DFT results

| formula | system | theory | remark | result |
|---|---|---|---|---|
| amorphous In-Zn oxide (In:Zn = 1:3) | Zn atom (bonded to 6 O at 2.08 to 2.41 Å), defect-free, quenched sample 5 | HSE06 on r2SCAN geometries | such values missed their lab check; a learned potential made the glass | ⁶⁷Zn quadrupole coupling C_Q (eQV_zz/h) 13.0 MHz |
| gallium zinc oxide (amorphous, 1 Ga per 5 Zn) | Zn atom (bonded to 4 O; 2.41 Å from the defect) at interstitial H (charge +1; as a hydroxyl; nearest metals Zn at 2.3 Å, Zn at 2.3 Å, Zn at 2.4 Å, Zn at 2.6 Å and Zn at 2.9 Å) | r2SCAN | such values missed their lab check; a learned potential made the glass | ⁶⁷Zn quadrupole coupling C_Q (eQV_zz/h) -29.1 MHz; asymmetry ηQ of the quadrupole coupling tensor 0.53 |
| gallium zinc oxide (amorphous, 5 Ga per 1 Zn) | Zn atom (bonded to 4 O at 1.94 to 2.11 Å), defect-free, melt-quenched sample 4 | HSE06 on r2SCAN geometries | such values missed their lab check; a learned potential made the glass | ⁶⁷Zn quadrupole coupling C_Q (eQV_zz/h) 23.6 MHz |
| amorphous mixed oxide of indium, gallium and zinc in the atomic proportions 2:1:2 | Zn atom (bonded to 4 O; 3.27 Å from the defect) at interstitial H (charge -1; as a hydroxyl; nearest metals Zn at 2.6 Å, In at 2.6 Å, In at 2.9 Å, In at 2.9 Å and In at 3.0 Å) | r2SCAN | such values missed their lab check; a learned potential made the glass; it may ionize in a larger cell; metals trap two of the electrons, and in HSE06 such forms are almost never as stable as charge +1 | ⁶⁷Zn quadrupole coupling C_Q (eQV_zz/h) -21.9 MHz; asymmetry ηQ of the quadrupole coupling tensor 0.49 |
| amorphous In-Ga-Zn oxide (In:Ga:Zn = 1:2:1) | Zn atom (neighbours O at 1.93, 1.95 and 1.96 Å; H at 1.68 Å; nearest metal Ga at 3.05 Å; 1.68 Å from the defect) at an O vacancy holding one H (charge -1; as H on metal; the missing O was bonded to 2 In, 1 Ga and 1 Zn; nearest metals Zn at 1.9 Å, In at 2.3 Å, In at 2.3 Å, Ga at 2.5 Å and In at 3.4 Å) | LAK on r2SCAN geometries | such values missed their lab check; a learned potential made the glass; it may ionize in a larger cell; metals trap two of the electrons, and in HSE06 such forms are almost never as stable as charge +1 | ⁶⁷Zn quadrupole coupling C_Q (eQV_zz/h) 8.1 MHz; asymmetry ηQ of the quadrupole coupling tensor 0.80 |
| amorphous mixed oxide of indium, gallium and zinc in the atomic proportions 5:1:6 | Zn atom (bonded to 3 O; to 4 O without the defect; 1.85 Å from the defect) at an O vacancy with one H 2.7 Å away (charge -1; as H on metal; the missing O was bonded to 2 In and 2 Zn; the metals nearest to the vacant site are In at 1.7 Å, Zn at 1.9 Å, In at 2.0 Å, Zn at 2.7 Å and Ga at 3.6 Å) | HSE06 on r2SCAN geometries | such values missed their lab check; a learned potential made the glass; it may ionize in a larger cell; metals trap two of the electrons, and in HSE06 such forms are almost never as stable as charge +1 | ⁶⁷Zn quadrupole coupling C_Q (eQV_zz/h) -20.1 MHz |
| gallium zinc oxide (amorphous, 1 Ga per 1 Zn) | Zn atom (bonded to 4 O; 3.80 Å from the defect) at an O vacancy holding one H (charge -1; as H on metal; the missing O was bonded to 1 Ga and 2 Zn; nearest metals Zn at 1.5 Å, Zn at 2.1 Å, Ga at 2.7 Å, Ga at 2.9 Å and Ga at 3.4 Å) | r2SCAN | such values missed their lab check; a learned potential made the glass; metals trap two of the electrons | ⁶⁷Zn quadrupole coupling C_Q (eQV_zz/h) -18.1 MHz; asymmetry ηQ of the quadrupole coupling tensor 0.77 |
| gallium zinc oxide (amorphous, 1 Ga per 2 Zn) | Zn atom (with a share of the trapped electrons; neighbours O at 1.98, 2.01 and 2.09 Å; nearest metal Ga at 2.46 Å; 1.54 Å from the defect) at an O vacancy (charge 0; the missing O was bonded to 1 Ga and 2 Zn; nearest metals Ga at 1.5 Å, Zn at 1.5 Å, Zn at 1.9 Å, Ga at 3.0 Å and Zn at 3.3 Å) | LAK on r2SCAN geometries | such values missed their lab check; a learned potential made the glass | ⁶⁷Zn quadrupole coupling C_Q (eQV_zz/h) 21.0 MHz; asymmetry ηQ of the quadrupole coupling tensor 0.58 |
| amorphous In-Zn oxide (In:Zn = 1:5) | Zn atom (bonded to 4 O at 1.96 to 2.19 Å), defect-free, quenched sample 6 | HSE06 on r2SCAN geometries | such values missed their lab check; a learned potential made the glass | ⁶⁷Zn quadrupole coupling C_Q (eQV_zz/h) -15.1 MHz |
| indium zinc oxide (amorphous, 1 In per 2 Zn) | Zn atom (bonded to 4 O; 3.52 Å from the defect) at an O vacancy holding one H (charge +1; as H on metal; the missing O was bonded to 4 Zn; nearest metals Zn at 1.8 Å, Zn at 1.8 Å, Zn at 2.0 Å, Zn at 2.4 Å and Zn at 3.1 Å) | HSE06 on r2SCAN geometries | such values missed their lab check; a learned potential made the glass | ⁶⁷Zn quadrupole coupling C_Q (eQV_zz/h) 32.6 MHz |
| gallium zinc oxide (amorphous, 2 Ga per 1 Zn) | Zn atom (bonded to 4 O; to 5 O without the defect; 2.87 Å from the defect) at an O vacancy holding one H (charge +1; as H on metal; the missing O was bonded to 2 Ga and 1 Zn; nearest metals Ga at 1.7 Å, Zn at 2.0 Å, Ga at 2.5 Å, Zn at 2.9 Å and Ga at 3.1 Å) | HSE06 on r2SCAN geometries | such values missed their lab check; a learned potential made the glass; includes a lasting rearrangement of the glass | ⁶⁷Zn quadrupole coupling C_Q (eQV_zz/h) 22.4 MHz |
| amorphous mixed oxide of indium, gallium and zinc in the atomic proportions 1:1:4 | Zn atom (bonded to 4 O; 3.80 Å from the defect) at an O vacancy holding one H (charge +1; as H on metal; the missing O was bonded to 1 In, 1 Ga and 2 Zn; nearest metals Ga at 1.8 Å, Zn at 2.0 Å, In at 2.5 Å, Zn at 2.6 Å and Ga at 3.2 Å) | LAK on r2SCAN geometries | such values missed their lab check; a learned potential made the glass; the sign means little, as η is near 1 | ⁶⁷Zn quadrupole coupling C_Q (eQV_zz/h) 15.4 MHz |
| amorphous mixed oxide of indium, gallium and zinc in the atomic proportions 3:1:1 | Zn atom (bonded to 4 O; 2.77 Å from the defect) at an O vacancy with one H 4.0 Å away (charge -1; as H on metal; the missing O was bonded to 2 In and 2 Zn; the metals nearest to the vacant site are Ga at 1.6 Å, In at 1.6 Å, Zn at 2.1 Å, Ga at 3.2 Å and Zn at 3.4 Å) | r2SCAN | such values missed their lab check; a learned potential made the glass; it may ionize in a larger cell; metals trap two of the electrons, and in HSE06 such forms are almost never as stable as charge +1 | ⁶⁷Zn quadrupole coupling C_Q (eQV_zz/h) 31.0 MHz; asymmetry ηQ of the quadrupole coupling tensor 0.87 |
| indium zinc oxide (amorphous, 2 In per 1 Zn) | Zn atom (bonded to 4 O; 3.62 Å from the defect) at an O vacancy (charge +2; the missing O was bonded to 3 In; nearest metals In at 2.0 Å, In at 2.3 Å, Zn at 3.3 Å, In at 3.3 Å and In at 3.6 Å) | LAK on r2SCAN geometries | such values missed their lab check; a learned potential made the glass; the structure isn't a minimum in HSE06; includes a lasting rearrangement of the glass | ⁶⁷Zn quadrupole coupling C_Q (eQV_zz/h) -5.9 MHz |
| amorphous mixed oxide of indium, gallium and zinc in the atomic proportions 2:1:3 | Zn atom (bonded to 3 O; to 4 O without the defect; 2.11 Å from the defect) at an O vacancy (charge 0; the missing O was bonded to 2 In and 2 Zn; nearest metals In at 1.3 Å, Zn at 2.1 Å, In at 2.4 Å, Zn at 3.1 Å and Zn at 3.1 Å) | LAK on r2SCAN geometries | such values missed their lab check; a learned potential made the glass | ⁶⁷Zn quadrupole coupling C_Q (eQV_zz/h) 14.2 MHz |
| amorphous mixed oxide of indium, gallium and zinc in the atomic proportions 3:2:1 | Zn atom (bonded to 4 O; 3.70 Å from the defect) at interstitial H (charge -1; as H on metal; nearest metals In at 1.8 Å, Ga at 2.5 Å, Zn at 2.7 Å, In at 3.0 Å and Ga at 3.1 Å) | HSE06 on r2SCAN geometries | such values missed their lab check; a learned potential made the glass; usually not the lowest form at this charge | ⁶⁷Zn quadrupole coupling C_Q (eQV_zz/h) 31.6 MHz |
| amorphous mixed oxide of indium, gallium and zinc in the atomic proportions 1:3:6 | Zn atom (bonded to 5 O; to 4 O without the defect; 3.44 Å from the defect) at an O vacancy (charge +2; the missing O was bonded to 1 In and 3 Zn; nearest metals Zn at 2.0 Å, Zn at 2.0 Å, In at 2.4 Å, Zn at 2.5 Å and Zn at 2.9 Å) | LAK on r2SCAN geometries | such values missed their lab check; a learned potential made the glass | ⁶⁷Zn quadrupole coupling C_Q (eQV_zz/h) -17.7 MHz |
| amorphous mixed oxide of indium, gallium and zinc in the atomic proportions 1:4:1 | Zn atom (bonded to 5 O at 1.99 to 2.29 Å), defect-free, melt-quenched sample 6 | HSE06 on r2SCAN geometries | such values missed their lab check; a learned potential made the glass | ⁶⁷Zn quadrupole coupling C_Q (eQV_zz/h) 15.5 MHz |
| indium zinc oxide (amorphous, 1 In per 1 Zn) | Zn atom (bonded to 4 O; 3.16 Å from the defect) at interstitial H (charge -1; as H on metal; nearest metals In at 1.8 Å, In at 1.9 Å, Zn at 2.9 Å, Zn at 3.0 Å and Zn at 3.2 Å) | LAK on r2SCAN geometries | such values missed their lab check; a learned potential made the glass; usually not the lowest form at this charge; the sign means little, as η is near 1 | ⁶⁷Zn quadrupole coupling C_Q (eQV_zz/h) 24.6 MHz |
| amorphous mixed oxide of indium, gallium and zinc in the atomic proportions 1:3:2 | Zn atom (bonded to 4 O and 1 H; to 5 O without the defect; 1.93 Å from the defect) at an O vacancy holding two H (charge 0; as two H on metals; the missing O was bonded to 2 Ga and 2 Zn; nearest metals Zn at 1.9 Å, Ga at 2.0 Å, Ga at 2.1 Å, Zn at 2.4 Å and Zn at 3.4 Å) | HSE06 on r2SCAN geometries | such values missed their lab check; a learned potential made the glass | ⁶⁷Zn quadrupole coupling C_Q (eQV_zz/h) -13.4 MHz |
| amorphous InGaZnO4 (cooled at 3 K/ps) | Zn atom (neighbours O at 1.96, 2.02 and 2.03 Å; H at 1.61 Å; nearest metal Zn at 2.65 Å; 1.61 Å from the defect) at an O vacancy with one H 2.1 Å away (charge -1; as H on metal; the missing O was bonded to 2 In, 1 Ga and 1 Zn; the metals nearest to the vacant site are In at 1.3 Å, In at 2.1 Å, Ga at 2.3 Å, Zn at 2.7 Å and Ga at 3.4 Å) | HSE06 on r2SCAN geometries | such values missed their lab check; a learned potential made the glass; metals trap two of the electrons, and in HSE06 such forms are almost never as stable as charge +1 | ⁶⁷Zn quadrupole coupling C_Q (eQV_zz/h) -14.9 MHz; asymmetry ηQ of the quadrupole coupling tensor 0.22 |